Calculated properties

Formula, System, Functional, Remark, ¹⁷O C_Q [MHz], Electric field gradient asymmetry parameter
amorphous InGaZnO4 of low density (5.24 g/cm³), "O atom (bonded to 2 In and 2 Zn; to 2 In and 1 Zn without the defect; 3.40 Å from the defect) at interstitial H (charge +1; as a hydroxyl; nearest metals In at 2.8 Å, Zn at 2.9 Å, In at 3.0 Å, Zn at 3.0 Å and In at 3.1 Å)", r2SCAN, such values missed their lab check; a learned potential made the glass; includes a lasting rearrangement of the glass, 1.45, 0.49